Q: What does MACE-MPA-0 (machine-learned potential) give for TaTiCo2Pt2Al2 [Pmm2] (1 + 1 superlattice)?
A: The Debye characteristic temperature from elastic data is 332.6 K.

Task: estimate the MACE-MPA-0 (machine-learned potential) result for Na4SiGeO6 [Cm] (1 + 1 superlattice).
Answer: Debye characteristic temperature from elastic data 451.0 K

Task: estimate the DFT (PBEsol) result for Mg2Cd2CoCu3 [P4mm] (1 + 1 superlattice).
Answer: Debye characteristic temperature from elastic data 295.6 K

Q: What does EAM (force field) give for MoPt2Pd2 [C2/m]?
A: The Debye characteristic temperature from elastic data is 236.5 K.

Q: What does PET-OMat-S (machine-learned potential) give for Mg2Cd2Hg2S4TeSe [Cm] (1 + 1 superlattice)?
A: The Debye characteristic temperature from elastic data is 192.2 K.

Task: estimate the MACE-MPA-0 (machine-learned potential) result for Ni3Pd3Sn2 [Pmm2] (1 + 1 superlattice).
Answer: Debye characteristic temperature from elastic data 285.2 K

Q: What does DFT (PBEsol) give for Pd2Pt2NiCu3 [P4mm] (1 + 1 superlattice)?
A: The Debye characteristic temperature from elastic data is 319.5 K.

Q: What does DFT (PBEsol) give for PdPtSi [P4/nmm] (1 + 1 superlattice)?
A: The Debye characteristic temperature from elastic data is 317.7 K.

Task: estimate the DFT (PBEsol) result for Ta5V5Ru2 [Pmma] (2 + 2 superlattice).
Answer: Debye characteristic temperature from elastic data 351.6 K

Q: What does DFT (r2SCAN) give for LaAlTe2 [Pm]?
A: The Debye characteristic temperature from elastic data is 252.0 K.

Task: estimate the PET-OMat-S (machine-learned potential) result for Ba2Sr2Hg3Ga [Pmm2] (1 + 1 superlattice).
Answer: Debye characteristic temperature from elastic data 108.2 K

Q: What does DFT (PBEsol) give for BaSiGe [P2/c] (2 + 2 superlattice)?
A: The Debye characteristic temperature from elastic data is 287.6 K.

Task: estimate the MACE-MPA-0 (machine-learned potential) result for CrTi2HfC2N2 [Cm] (2 + 2 superlattice).
Answer: Debye characteristic temperature from elastic data 662.3 K

Q: What does DFT (PBEsol) give for V2Ru3Ir3 [R-3m] (1 + 1 superlattice)?
A: The Debye characteristic temperature from elastic data is 487.8 K.

Task: estimate the PET-OMAD-S (machine-learned potential) result for HfZrNb4N2 [P4mm] (1 + 1 superlattice).
Answer: Debye characteristic temperature from elastic data 334.3 K

Q: What does hybrid DFT (HSE06) give for Zr2PdAuGa2 [P-3m1] (2 + 2 superlattice)?
A: The Debye characteristic temperature from elastic data is 315.5 K.